First-principles data

A sheet of HfZrSSe3 was studied in PBEsol, where its ionization energy equals 5.64 eV.
Within HSE06+D3, an atomically thin sheet of Hf₂S₃Se (space group Pm, #6) (3 layers) (remark: doubtful) is found to have an ionization energy of 6.62 eV.
Within r2SCAN, a thin film exposing the (100) face of Al₂SrTe₄ (about 12 Å thick (on the ordered crystal's own axes), with Se for the outermost Te) is found to have an ionization energy of 5.79 eV.
Ga₅P₃As₂ (010) (space group Cm, #8) (5.9 Å film) was studied in r2SCAN, where its ionization energy equals 5.49 eV.
Ga₄SiO₈ (110) (space group C2/m, #12) (8.5 Å film) was studied in PBEsol+D3(BJ), where its ionization energy equals 7.32 eV.
Within r2SCAN, ZnCd₃S₃Te (112̄0) (space group P3m1, #156) (8.3 Å film) is found to have an ionization energy of 5.83 eV.
GaBaLiP₂ (110) (space group C2/m, #12) (7.6 Å film) was studied in r2SCAN, where its ionization energy equals 4.03 eV.
Ga₂InP₂Sb (010) (space group Cm, #8) (8.2 Å film) was studied in SCAN+rVV10, where its ionization energy equals 5.27 eV.
Within LDA+U, a sheet of UNI (space group P4/nmm) (2 layers) is found to have an ionization energy of 4.94 eV.
Within HISS, BiCaBaBr (101̄1) (space group R3̄m, #166) (13.5 Å film) is found to have an ionization energy of 4.05 eV.
Al₃B₂As₅ (112̄0) (space group R3m, #160) (3.7 Å film) was studied in r2SCAN, where its ionization energy equals 5.58 eV.
Within HLE17, an atomically thin sheet of YPSe₄ (space group P1̄, #2) (2 layers) is found to have an ionization energy of 7.31 eV.
Within HSE06, a (10-10) film of Na3Sr3Sb2Bi (about 14 Å thick (on the ordered crystal's own axes), with Ca for the outermost Sr) is found to have an ionization energy of 3.45 eV.
Within HISS+SOC, SnGe₃Se₃Te (112̄0) (space group R3m, #160) (8.1 Å film) is found to have an ionization energy of 5.33 eV.
The (001) surface of wolframite-type MgMoO4 (space group P2/c) (7.3 Å film) was studied in r2SCAN, where its ionization energy equals 7.44 eV.
AlIn₃N₂As₂ (010) (space group Cm, #8) (3.6 Å film) was studied in PBEsol, where its ionization energy equals 5.33 eV.